{"formula": "Se2S", "sg": "#5", "xc": "r2SCAN+rVV10 with HSE06 band edges", "p-type doping limit above the VBM [eV]": -0.58}
{"formula": "Y5ScN6", "sg": "C2/m", "case": "interstitial N", "xc": "r2SCAN with HSE06 band edges", "remark": "further charges may be stable", "no. of unpaired e⁻ (charge +3)": 0.00, "no. of unpaired e⁻ (charge +2)": 1, "no. of unpaired e⁻ (charge +1)": 2, "no. of unpaired e⁻ (charge 0)": 1, "no. of unpaired e⁻ (charge -1)": 0.00}
{"formula": "In2CaS4", "sg": "#66", "case": "In vacancy (VIn)", "xc": "r2SCAN with HSE06 band edges", "free-to-bound emission linewidth at 300 K (electron capture in charge state -2) [eV]": 0.44}
{"formula": "ordered In0.25Al0.75As", "sg": "#215", "case": "As self-interstitial (As_i)", "xc": "r2SCAN with HSE06 band edges", "remark": "further charges may be stable", "E_ZPL (hole capture, initial charge -1) [eV]": 1.21, "Franck–Condon shift for hole capture at charge -1 [eV]": 0.20, "average phonon energy for hole capture in charge state -1 [meV]": 31, "lower limit of the Huang-Rhys parameter for hole capture at q = -1": 6.5, "classical activation energy for non-radiative capture of a hole by the defect with charge -1 [eV]": 1.25, "photoluminescence peak energy for radiative recombination of a valence-band hole with the defect in charge state -1 [eV]": 1.01}
{"formula": "La3Si6N11", "sg": "P4bm", "case": "(111) surface, ending in half a plane of N over 2 La, from the bulk band edges", "xc": "hybrid DFT (HSE06)", "electron affinity [eV]": 0.48}
{"formula": "MnTbSi", "sg": "#129", "case": "(103) surface, Si-terminated, with Tb, Mn and Si beneath", "xc": "DFT (r2SCAN)", "surface energy per unit area [J m⁻²]": 1.59}
{"formula": "double perovskite PtZnLa2O6", "case": "interstitial H atom (H_i)", "xc": "r2SCAN with HSE06 band edges", "transition level ε(+/-) measured from the VBM [eV]": 2.35, "transition level ε(+/-) measured down from the CBM [eV]": 0.99}
{"formula": "Mo2Ag2O7", "sg": "#2", "case": "Ag self-interstitial (Ag_i)", "xc": "hybrid DFT (HSE06)", "remark": "further charges may be stable", "transition level ε(+/0) measured from the VBM [eV]": 2.67, "transition level ε(+/0) measured down from the CBM [eV]": 0.42}
{"formula": "ZnSe", "case": "interstitial Hf (Hf_i) diffusion, net charge +4", "xc": "DFT (r2SCAN)", "remark": "In r2SCAN a form with the displaced host atom further from the guest, or the host further rearranged, lies up to 0.1 eV below the lowest compact form", "migration barrier for 3D percolation [eV]": 0.94}
{"formula": "Ti2N2S", "sg": "#194", "case": "(0001) surface, terminated by half a layer of S, with Ti beneath", "xc": "DFT (r2SCAN)", "shift of the outer S atoms toward the vacuum, relative to the slab midplane [angstrom]": -0.16}
{"formula": "orthorhombic CuLa2O4", "case": "(110) surface, La-terminated, with O beneath, from the bulk band edges", "xc": "DFT (r2SCAN)", "VBM depth below vacuum [eV]": 3.05}
{"formula": "Mn3CoAl4", "sg": "P4/mmm", "case": "(001) surface, ending in Mn over Al, Mn and Al", "xc": "DFT (r2SCAN)", "vacuum work function [eV]": 3.70}
{"formula": "GaFe5", "sg": "#65", "case": "(110) surface, terminated by half a layer of Ga, with Fe beneath", "xc": "DFT (r2SCAN)", "azimuthally averaged tensile surface stress [N/m]": 2.8}
{"formula": "Zr5Te6", "sg": "#164", "case": "(0001) surface, terminated by 3 Te, with 3 Te and 7 Zr beneath and, on the other side, terminated by 3 Te, with 7 Zr, 3 Te, 3 Te, 3 Te and Zr beneath", "xc": "r2SCAN+rVV10", "averaged surface energy E_surf [J m⁻²]": 0.98, "tensile surface stress averaged over both faces and all in-plane directions [N/m]": 0.2}
{"formula": "zinc-blende Si0.5Ge0.5", "case": "germanium–silicon divacancy (VGe–VSi), modeled as an ordered alloy", "xc": "hybrid DFT (HSE06)", "remark": "v_Ge–v_Si can rearrange into a lower defect; v_Ge(-1) can rearrange into a lower defect", "binding energy E_b (V_Ge⁻ + V_Si⁻ → (V_Ge-V_Si)²⁻, > 0 is attractive) [eV]": 1.79}
{"formula": "YLiKF5", "sg": "#14", "case": "substitutional Mg on the Li site (MgLi), Δμ at the growth limit of lowest defect ΔH_f", "xc": "r2SCAN with HSE06 band edges", "remark": "further charges may be stable", "ΔH_f (E_F = E_VBM + E_g/2) [eV]": -1.68}
{"formula": "MgAl2S4", "sg": "R-3m", "case": "S on Al's site", "xc": "r2SCAN+rVV10 with HSE06 band edges", "transition level ε(0/-) measured from the VBM [eV]": 1.15, "transition level ε(0/-) measured down from the CBM [eV]": 1.83, "transition level ε(-/2-) measured from the VBM [eV]": 2.13, "transition level ε(-/2-) measured down from the CBM [eV]": 0.85, "transition level ε(2-/3-) measured from the VBM [eV]": 2.14, "transition level ε(2-/3-) measured down from the CBM [eV]": 0.84}
{"formula": "cubic SrTiO3", "sg": "Pm-3m", "case": "Sr migration by the vacancy mechanism, charge: 2, path: the easiest", "xc": "r2SCAN on a learned potential's paths", "diffusion energy barrier [eV]": 3.97}
{"formula": "Bi3AgO6", "sg": "#10", "case": "(110) surface, O-terminated, with O and O beneath, from the bulk band edges", "xc": "hybrid DFT (HSE06)", "electron affinity [eV]": 4.78}
{"formula": "TaZnO3F", "sg": "#2", "case": "substitutional W on the Ta site (WTa)", "xc": "r2SCAN with HSE06 band edges", "no. of unpaired e⁻ (charge +1)": 0.00, "no. of unpaired e⁻ (charge 0)": 1, "no. of unpaired e⁻ (charge -1)": 2, "no. of unpaired e⁻ (charge -3)": 0.00}
{"formula": "MgSrP3O2N5", "sg": "#14", "case": "O-on-N antisite defect (ON), site multiplicity 4, Wyckoff letter e, coordinates 0.32 0.02 0.7", "xc": "hybrid DFT (HSE06)", "transition level ε(+/-) measured from the VBM [eV]": 3.26, "transition level ε(+/-) measured down from the CBM [eV]": 2.36}
{"formula": "tetragonal Al3Zr", "case": "(101) surface, Al-terminated, with Al, Al and Zr beneath and, on the other side, Al-terminated, with Al and Zr beneath", "xc": "DFT (r2SCAN)", "averaged surface energy E_surf [J m⁻²]": 1.85, "tensile surface stress averaged over both faces and all in-plane directions [N/m]": 1.6}
{"formula": "orthorhombic perovskite TiBaO3", "case": "(100) surface, terminated by half a layer of BaO, with TiO2 beneath, from the bulk band edges", "xc": "hybrid DFT (HSE06)", "VBM depth below vacuum [eV]": 4.79}
{"formula": "Al2GaCo3", "sg": "#123", "case": "(100) surface, terminated by half a layer of GaAl2, with 3 Co beneath", "xc": "DFT (r2SCAN)", "surface energy per unit area [J m⁻²]": 2.68}
{"formula": "Mo2IrB2", "sg": "Pnnm", "case": "(100) surface, ending in Mo over IrB2", "xc": "DFT (r2SCAN)", "azimuthally averaged tensile surface stress [N/m]": 3.7}
{"formula": "GaAgP2Se6", "sg": "#163", "case": "substitutional Sb on the Se site (SbSe), Δμ at the growth limit of lowest defect ΔH_f", "xc": "r2SCAN+rVV10 with HSE06 band edges", "E_f(q = +1, E_F = E_VBM) [eV]": 1.21, "E_f(q = 0, E_F = E_VBM) [eV]": 1.60, "E_f(q = -1, E_F = E_VBM) [eV]": 2.66}
{"formula": "Cd4TeSe2S", "sg": "I-42m", "case": "(102) surface, ending in Cd4TeSe2S over Cd4TeSe2S", "xc": "r2SCAN+rVV10", "shift of the outer Cd atoms toward the vacuum, relative to the slab midplane [angstrom]": -0.52, "shift of the outer Se atoms toward the vacuum, relative to the slab midplane [angstrom]": 0.18, "shift of the outer Te atoms toward the vacuum, relative to the slab midplane [angstrom]": 0.36, "shift of the outer S atoms toward the vacuum, relative to the slab midplane [angstrom]": 0.10}
{"formula": "β-Ga2O3", "sg": "#12", "case": "C-Si pair (CO–SiGa)", "xc": "hybrid DFT (HSE06)", "remark": "C_O–Si_Ga(+5) may not be converged; shallow levels aren't counted", "highest stable charge state [e]": 5}
{"formula": "BN", "sg": "#216", "case": "interstitial F (F_i) diffusion, zinc-blende, singly negative", "xc": "hybrid DFT (HSE06)", "remark": "r2SCAN's barrier changed by -0.42 eV from the smaller supercell to the larger, so it may not be converged in the cell's size", "migration barrier for 3D percolation [eV]": 1.13}
{"formula": "K3OCl", "sg": "#62", "case": "(100) surface, terminated by 2 K, with Cl beneath", "xc": "r2SCAN+rVV10", "remark": "The ionisation energy lies outside the usual range, so it may be wrong", "empty surface state depth below E_C [eV]": 0.74, "azimuthally averaged tensile surface stress [N/m]": 0.3}
{"formula": "GeAs2O4", "sg": "#14", "case": "As self-interstitial (As_i), Δμ at the growth limit of lowest defect ΔH_f", "xc": "r2SCAN with HSE06 band edges", "remark": "further charges may be stable", "ΔH_f (E_F = E_VBM + E_g/2) [eV]": 2.01}
{"formula": "C5H8CuO5", "sg": "P21/c", "xc": "r2SCAN+rVV10", "net magnetic moment of the monolayer [μB per formula unit]": 1, "layer thickness d (between outermost atomic centres) [angstrom]": 8.72, "bulk interlayer spacing [angstrom]": 8.28, "closest interlayer contact distance [angstrom]": 2.24}